First-principles data

Calculations on AgH4SbO4 (P2/m, No. 10) with LAK yield an electron effective mass m* of 0.63 m₀. With DFT-PBE, we obtain for HfSi4C5 (P3m1, No. 156) an electron effective mass m* of 0.51 m₀. With DFT-PBEsol, we obtain for Al2B3N5 (R3m, No. 160) (+3% uniaxial deformation along [0001], cell otherwise fixed) an electron effective mass m* of 0.46 m₀. Calculations on lead niobate (PbNb2O6) (R3, No. 146) ((0001) in-plane biaxial strain of +1.5%, no out-of-plane cell relaxation) with DFT-PBE yield an electron effective mass m* of 4.02 m₀. Calculations on Mo2SSe3 (Imm2) (+1% biaxial strain in the (010) plane) with r2SCAN+D3(BJ) yield an electron effective mass m* of 0.63 m₀. With DFT-PBE, we obtain for Cu3NbSe2S2 (Cmm2) (+1% biaxial strain in the (001) plane) an electron effective mass m* of 1.13 m₀. Calculations on NaLiSb2Se4 (Pmm2, No. 25) with mBJ (remark: doubtful) yield an electron effective mass m* of 0.07 m₀. With DFT (LDA), we obtain for perovskite caesium calcium fluoride ((001) biaxial strain, ε = +3%) an electron effective mass m* of 0.45 m₀. With DFT-r2SCAN, we obtain for YAl3Ga2N6 (P3m1, No. 156) an electron effective mass m* of 0.51 m₀. Calculations on sodium orthogermanate (Na4GeO4) (P-1, No. 2) with PBE+D3(BJ) yield an electron effective mass m* of 0.40 m₀. Calculations on HfZr2TiO8 (Cmm2) (-3% biaxial strain in the (001) plane) with DFT-r2SCAN (remark: doubtful) yield an electron effective mass m* of 1.50 m₀. With DFT (LDA), we obtain for NaBrF (I4/mmm, No. 139) an electron effective mass m* of 0.59 m₀. Calculations on AgHgAsS3 (Cc) (-1% biaxial strain in the (001) plane) with DFT-PBE yield an electron effective mass m* of 0.58 m₀. With DFT (LDA), we obtain for ScInGa2O6 (R3, No. 146) an electron effective mass m* of 0.31 m₀. With DFT-PBEsol, we obtain for SnGe2CO8 (Cmm2) an electron effective mass m* of 0.19 m₀. Calculations on Zr3GeO8 (P2/m, No. 10) with rev-vdW-DF2 yield an electron effective mass m* of 0.59 m₀. With DFT-r2SCAN, we obtain for an isolated sheet of Sc2BiSbSe4Te2 (biaxial strain ε_∥ = -2%) an electron effective mass m* of 0.90 m₀. With RPBE, we obtain for Ta2O5 (Cmmm) (+3% uniaxial strain along [100]) (remark: doubtful) an electron effective mass m* of 0.41 m₀. With DFT-PBE, we obtain for MgZnO2 (P3m1, No. 156) ((0001) biaxial strain, ε = +3%) an electron effective mass m* of 0.26 m₀. Calculations on cubic aluminium antimonide ((001) in-plane biaxial strain of +3%, no out-of-plane cell relaxation) with DFT-r2SCAN (remark: doubtful: the result may have an error that comes from the set-up or the analysis) yield an electron effective mass m* of 0.32 m₀. In the lab, unstrained AlSb (F-43m) shows an electron mass of 0.3 m_e (mean value). With rev-vdW-DF2, we obtain for an isolated sheet of GeSb2Se2Te2 (biaxial strain ε_∥ = +2.4%) (remark: doubtful: the gap is so narrow that the bands may be inverted) an electron effective mass m* of 0.10 m₀. With DFT-PBEsol, we obtain for GeO2 (C2221) an electron effective mass m* of 0.48 m₀. With PW91, we obtain for cubic perovskite lead(II) zirconate an electron effective mass m* of 0.28 m₀. With PBE+rVV10L, we obtain for PbSiN2 (P3m1, No. 156) ((0001) biaxial strain, ε = +1%) (remark: doubtful) an electron effective mass m* of 0.59 m₀. Calculations on Ba2ZrSnO6 (Fm-3m, No. 225) (at a pressure of 6 GPa) with DFT-PBEsol yield an electron effective mass m* of 0.46 m₀. Calculations on ZrSiC2 (P63mc, No. 186) with optB88-vdW yield an electron effective mass m* of 0.50 m₀. With GLLB-SC, we obtain for SiGe3O8 (Immm) (-3% biaxial strain in the (001) plane, other dimensions held) an electron effective mass m* of 0.35 m₀. Calculations on WMoSe4 (P-6m2, No. 187) ((0001) biaxial strain, ε = +1.2%) with PBE+D3(BJ) yield an electron effective mass m* of 0.53 m₀. With mBJ, we obtain for Pb2ZrSnO6 (I4mm, No. 107) an electron effective mass m* of 0.37 m₀. Calculations on LaLuAl2O6 (R32) (+2% uniaxial strain along [0001]) with DFT-PBEsol yield an electron effective mass m* of 1.55 m₀. With DFT-PBEsol, we obtain for Ge3Si3N8 (Pm, No. 6) (at a pressure of 6 GPa) an electron effective mass m* of 0.39 m₀. Calculations on BaSnCl4 (R-3m, No. 166) with DFT (LDA) yield an electron effective mass m* of 0.71 m₀.